Simulation summary

| Crystal | Space group | System | Functional | Remark | Result |
|---|---|---|---|---|---|
| In-Ga-Zn oxide (amorphous, 1:4:1 metal atomic ratio) | - | Ga atom (neighbours O at 1.81, 1.84 and 1.95 Å; nearest metal Zn at 2.95 Å; 1.67 Å from the defect) with the most spin in its sphere at an O vacancy (charge +1; the missing O was bonded to 1 In, 2 Ga and 1 Zn; nearest metals Ga at 1.7 Å, Zn at 2.0 Å, Ga at 2.3 Å, In at 2.4 Å and Ga at 3.5 Å) | LAK on r²SCAN geometries | a learned potential made the glass; this form is never the stable one in HSE06 | l = 0 component of the spin population in the atom's PAW augmentation sphere 0.092 electrons; p component of the local spin magnetization in the PAW sphere 0.107 electrons; d contribution to the atomic spin moment inside the PAW sphere 0.008 electrons |
| a free-standing (001) film of 6 cation layers cut from polar orthorhombic (Pca21) HfO2 | - | polar axis c, with 3 H2O taken up on each face and 1 × (H⁺ taken off on the positive face and H⁺ added on the negative face) per 26 Å² cell | HSE06 on r²SCAN+rVV10 geometries | not checked against measurements; some molecules are loosely bound and turn easily; sensitive to the arrangement of H; the k-mesh can miss a band edge | depth of the bulk conduction band minimum below the vacuum level of the positive polar face 1.03 eV; EA (bulk band edge, negative polar face) -0.22 eV |
| Cu | Fm-3m | adsorbed atomic N on the (111) surface, unreconstructed, with the B step (close-packed, with a triangular microfacet), on the vicinal (332) surface with terraces 11.7 Å wide, one N per 7.6 Å of step, with N at the step, bonded to 1 Cu of the step's edge, 1 Cu of the terrace and 2 Cu of the step's foot | r²SCAN+rVV10 on rescaled PBEsol geometries | not checked against measurements | E − E(most stable terrace site) -0.18 eV |
| amorphous Al2O3 with 7.2×10¹⁴ OH/cm² | - | reaction Si(nBu)(OH)3 → C4H11O3Si* + H* (by O-H scission; Si(nBu)(OH)3 = butyltrihydroxysilane), A = 1.11 nm² per cell | ωB97M-V//r²SCAN+rVV10 | not checked against measurements; one patch of a glass that a learned potential made; the slab has a lower form | E(adsorbed products) − E(separated reactants) -1.55 eV |